DFT results

amorphous indium gallium zinc oxide (In:Ga:Zn = 2:3:1 in atomic ratio) with interstitial hydrogen, independent structural model 1 with 174 atoms by HISS + transition-state theory with r²SCAN prefactors (remark: a learned potential made the glass; the activation energy is too high, to judge by measurements) => base-10 logarithm of the defect diffusivity in cm²/s at 100 °C in the +1 charge state -18.3
interstitial hydrogen in low-density amorphous InGaZnO4 (4.75 g/cm³), independent structural model 6 with 168 atoms by HISS + transition-state theory with r²SCAN prefactors (remark: a learned potential made the glass; the activation energy is too high, to judge by measurements) => log10 D_eff [cm²/s] (T = 100 °C, E_F = CBM, trapping at q = -1) -22.9